- orthorhombic Cd1 K2 Te2 (Ibam): r²SCAN+rVV10 formation energy -1.02 eV/atom
- orthorhombic B4 Cr1 Hf1 (Pbam): r2SCAN (remark: the magnetic order is undecided) magnetic moment per atom 0.21 Bohr magnetons per atom
- hexagonal Mo1 N2 Zn1 (P6_3mc), compare: mixture: PBEsol against the same mixture relaxed again formation energy with respect to competing phases (PBEsol) -27 meV per atom
- orthorhombic Co1 Sn1 Y1 (Pnma): r2SCAN calculated density 7.00 g/cm3, energy relative to competing phases 66 meV per atom, cohesive energy 4.54 eV/atom, DOS at the Fermi level 0.53 per eV per atom
- RbHoP2O7 (P21/c): r²SCAN+rVV10 ε_STH − ε_VBM 2.47 eV, self-trapping energy of the hole polaron 0.979 eV
- In4SnS4 (Pa-3): r2SCAN shear modulus 18 GPa, E-modulus 44 GPa
- orthorhombic K1 O5 Ta1 Ti1 (Pnma): r2SCAN magnetic moment per atom 0.00 Bohr magnetons per atom
- LTO La2NiO4, (100) surface plane: r²SCAN+U surface energy 1.03 J/m²
- Mg2PN3 (Cmc21), (010) surface: r2SCAN surface energy 1.63 J/m²
- orthorhombic Cu2 Se2 Si1 Te1 (Imm2): HSE06 theoretical lowest direct bandgap 1.15 eV, theoretical band gap with SOC 0.89 eV
- ThRu3Si2 (P6/mmm), (11-21) surface: r²SCAN+rVV10 E_vac − EF 4.47 eV
- trigonal N4 O2 Zr9 (P-3c1): r2SCAN elongation of the Wulff polyhedron 1.11, flatness of the Wulff construction 1, Wulff-shape surface energy Σγ_hkl A_hkl/ΣA_hkl 1.961 J/m², E_f of a 5 nm nanoparticle -1.613 eV/atom, equilibrium crystal shape (ECS) sphericity Ψ 0.96
- orthorhombic Cd2 Mg1 Se3 (Imm2): a fit to the RPA's screening (on r²SCAN's bands) inverse screening length 1.16 Å⁻¹
- tetragonal SrSnO3 (I4/mcm): G0W0@r²SCAN (with r²SCAN's spin-orbit coupling added) theoretical smallest direct gap from G0W0 with spin-orbit coupling 4.17 eV, theoretical Eg,dir − Eg (G0W0+SOC) 0.04 eV
- triclinic Bi16 O40 S7 Si1 (P1): G0W0 with spin-orbit coupling theoretical bandgap energy 3.56 eV
- Mg2PdGa3 (Cm): r2SCAN formation energy -0.37 eV/atom
- tetragonal Pd2 Si1 (I4/mmm), (100) surface plane: r2SCAN E_vac − EF 4.83 eV [measured: Pd2 Si1 (P-62m): work function 5.1 eV (approximate mid-value of reported values)]
- monoclinic Ca8 Fe6 O48 Si16 Sn1 Zn1 (C2): r²SCAN+U K0 111 GPa
- monoclinic Er2 O7 Si2 (C2/m): HSE06 (remark: 4f levels left out) theoretical bandgap energy 6.59 eV
- rhombohedral Hg5 S1 Te4 (R3m): r2SCAN calculated density 7.67 g/cm3, energy relative to competing phases 32 meV per atom, cohesive energy 1.61 eV/atom, DOS at the Fermi level 0.02 per eV per atom
- monoclinic Ca1 Se4 Y2 (P2/m): r2SCAN volume per atom 28.4 Å3/atom
- orthorhombic Ca1 O3 Tc1 (Pnma): r2SCAN maximum local magnetic moment 1.53 μB, magnetisation μ0M 0.00 T, FM stabilisation energy against the most favourable competing order -241 meV per magnetic atom
- triclinic F48 In8 P7 Tc1 (P1): r2SCAN (remark: the magnetic order is undecided) magnetic moment per atom 0.03 Bohr magnetons per atom
- tetragonal Se4 V5 (I4/m), (100) surface plane: PBEsol E_vac − EF 4.15 eV
- cubic Ca1 Cu3 Ir4 O12 (Im-3): r2SCAN shear modulus 77 GPa, E-modulus 209 GPa
- trigonal Ba1 Bi2 O6 (P-31m), interstitial La: the study of a defect (r²SCAN, against HSE06's band edges) energy of formation of the defect with the Fermi energy at the gap centre, in the growth limit that favours it 0.76 eV, formation energy of the interstitial with the Fermi level at midgap, referenced to the pure element -8.65 eV
- tetragonal Mg1 Rh3 Ti2 (P4/mmm), (001) surface plane, different surface termination: r2SCAN surface energy 1.68 J/m²
- monoclinic F1 Na1 Ni1 O4 S1 (C2/c): r²SCAN+U shear modulus 35 GPa, E-modulus 92 GPa
- hexagonal Ag2 Al3 Sr1 (P6/mmm): r2SCAN calculated density 5.27 g/cm3, energy relative to competing phases -25 meV per atom, cohesive energy 3.35 eV/atom, DOS at the Fermi level 0.26 per eV per atom
- Zr2AlC MAX phase (P6_3/mmc): LDA magnetic moment per atom 0.00 Bohr magnetons per atom
- trigonal Br3 La4 Rh2 (P-3m1): r²SCAN+rVV10 volume per atom 30.1 Å3/atom
- trigonal Be2 Mg1 P2 (P-3m1): r2SCAN magnetic moment per atom 0.00 Bohr magnetons per atom